{"formula": "the transition state of the gas-phase protolysis Rh(hfac)(CO)2 + HCl → RhCl(CO)2 + Hhfac", "case": "singlet path; Hhfac: hexafluoroacetylacetone (enol), hfac: hexafluoroacetylacetonate", "xc": "ωB97X-D3(BJ)", "interatomic distance R(Rh-O) of the cleaving bond [angstrom]": 2.07, "Mayer bond index of the breaking Rh···O bond": 0.42, "interatomic distance R(H-Cl) of the cleaving bond [angstrom]": 1.32, "Mayer bond index of the breaking H···Cl bond": 0.86, "interatomic distance R(Rh-Cl) of the incipient bond [angstrom]": 2.55, "Mayer bond index for the forming Rh-Cl bond": 0.39}